tetragonal (P4mm) PbZr₀.₅Ti₀.₅O₃(001) sandwiched between short-circuited Ir(001) electrodes, film of 17 cation planes with (Zr,Ti)O₂ termination, ordered alloy, fcc Ir strained to match the film, sharp interfaces with a single domain by r²SCAN+rVV10 (remark: not checked against measurements) → lower principal misfit strain in the electrode fitted to the film (+ tensile, − compressive) 3.7 %, maximum principal strain of the electrode matched to the film (tensile positive) 3.7 %
gaseous Sn(vinyl), name: vinyltin by binary-encounter-Bethe (BEB) theory on G0W0 levels//ωB97X-D3(BJ) (remark: this method missed its lab check) → peak electron-impact total ionization cross section (TICS) 10.5 Å²
ordered Hf₀.₅Zr₀.₅O₂ (P1̄, No. 2), point defect Taᵢ, atomically ordered alloy by DD-RSH-CAM (remark: a lower state may be missing; spin-orbit coupling matters here, and is left out; less sure for a partly filled d or f shell; a charge may not be stable; this method missed its lab check) → trap level Et − Ev (1+/0) 5.36 eV, trap depth Ec − Et (1+/0) 1.17 eV, trap level Et − Ev (0/1-) 5.59 eV, trap depth Ec − Et (0/1-) 0.93 eV
complexation reaction [Ce(H₂O)₈]³⁺ + C₂H₆O₇P₂²⁻ = [Ce(C₂H₆O₇P₂)(H₂O)₆]⁺ + 2 H₂O in water, ligand, in any protonation state: 1-hydroxyethane-1,1-diphosphonate by ωB97M-V/SMD//B3LYP-D4 with 12 explicit outer waters (remark: this method missed its lab check; the method's mean absolute error on like measurements is 2.5 log units) → binding constant expressed as log10 K at 25 °C 10.6, standard Gibbs free energy of reaction at 25 °C -60.6 kJ/mol
fluorine diffusion along the coincidence-site-lattice interface between iridium (111) and titanium-terminated TiN(111), surface cell ratio 16:13, misorientation 13.9°, ε1 = 0.8% and ε2 = 0.8% in TiN by PBEsol (remark: the same calculation in r2SCAN missed its lab check; an idealized interface; metastable, as the host can rebuild around the defect) → segregation energy relative to the most stable site in bulk Ir (negative = favourable) -2.96 eV
Al-substituting W at the [001] symmetric tilt Σ5 (210) grain boundary in CsCl-type NiAl, 0.73 nm² per solute atom by r2SCAN (remark: not checked against measurements; the host has moments that may be an artifact) → solute-induced change in the work of separation per solute atom in the Rice-Wang model, lowest-energy site on either fracture surface (negative = embrittling) 0.51 eV, ΔW_sep per unit area with the solute on its preferred fracture surface, at the most stable site 0.11 J m⁻², solute segregation energy to the free surface of NiAl, substitutional bulk reference, most favourable site on either fracture surface (negative favours segregation) -0.42 eV
aqueous [Cu(C9H6NO)(H2O)], distorted T-shaped, singlet, ligand bound by 1 phenolic O and 1 ring N; ligand, in any protonation state: 8-hydroxyquinolinate by B3LYP-D4/C-PCM with no outer waters → harmonic frequency of the highest-energy normal mode 3819 cm⁻¹
bare Au(111), ordered monolayer of the phosphonic acid C6H7O3P (R-PO(OH)2 → RPO3* + H2, R = phenyl), 4.58 molecules per nm², 2 per cell by optB88-vdW on rev-vdW-DF2 geometries (remark: not checked against measurements; noisy by about 0.05 eV; without the herringbone reconstruction) → Φ_bare 5.50 eV